We ran DFT (PBEsol) on Ba₂N₆BrCl (space group #6) and found that its formation energy per atom is -0.99 eV per atom.